amorphous HfO₂ film surface with an areal OH density of 6.7/nm², reaction O-[C3H9Si]* + Hf(OiPr)4 → O-Hf(OiPr)3* + [C3H9Si]OiPr (Hf(OiPr)4 = tetraisopropoxohafnium) at a full inhibitor layer of (dimethylamino)trimethylsilane (bound by SiMe3(NMe2) + H* → SiC3H9* + C2H7N; 2.5 per nm²), less one molecule per cell,, 1.19 nm² supercell by ωB97M-V//r2SCAN+rVV10 (remark: not checked against measurements; one patch of a glass that a learned potential made) -> adsorbed-product state energy with respect to the isolated reactants -2.20 eV, reaction energy from the separated reactants to the separated products -1.17 eV
clean copper (110) surface, reaction HfCl4 → HfCl3* + Cl* at a full inhibitor layer of (dimethylamino)trimethylsilane (bound by SiMe3(NMe2) → SiC5H14N* + ½ H2; 1.9 per nm²), 1.08 nm² supercell by rev-vdW-DF2//r2SCAN+rVV10 (remark: not checked against measurements; a product has no bond to the surface, and might desorb; the inhibitors move aside, over an unknown barrier) -> adsorbed-product state energy with respect to the isolated reactants -0.73 eV